Simulation summary

PBEsol predicts that the (100) surface of VMn2Al5 (I4/mmm) (9.5 Å film) has a surface formation energy of 1.98 J/m^2.
r2SCAN gives Hf substituting for Ti (site 1 of 2) in SrTi4O8 (R-3m) (1 in 8) (remark: doubtful) a substitution energy E_sub of -0.38 eV.
HSE06 predicts that a Mo_Nb center in Ni5Nb (F-43m) (substitution level 1/4) has a substitution energy E_sub of 1.72 eV.
MS0 predicts that a thin film exposing the (100) face of TiSc4As5 (around 8 Å thick, {310} surface in the parent cubic setting) has a near-Fermi-level density of states (DOS, window half-width ≈ 0.2 eV) of 0.385 states/eV per atom.
TM predicts that a Ga_Li center in LiNbO3-type TaLiO3 (substitution level 1/8) (remark: doubtful: the moment doesn't fit the electron count, so bands are partly filled on this k-mesh) has a theoretical largest Eg near the Fermi energy of 3.693 eV and a theoretical HOMO-LUMO gap of 0.000 eV. Experimentally, undoped TaLiO3 (R3c) has a band gap of 4.8 eV.
HSE06 predicts that ordered Cd0.125Zn0.875O (Pmm2) has a theoretical largest Eg near the Fermi energy of 2.099 eV and a theoretical HOMO-LUMO gap of 2.099 eV.
r2SCAN gives a S_C center in 2H-SiC (substitution level 1/18) a real part of the complex refractive index at 589 nm of 1.818 and an optical constant k at λ = 193 nm of 1.666.
r2SCAN gives the (100) face of Co2YGe2 (I4/mmm) (thickness t = 5.8 Å) an avg. NN distance rNN of 2.411 Å, a z_max − z_min of the slab's atomic positions of 4.151 Å and a shortest interatomic distance d_min of 2.226 Å.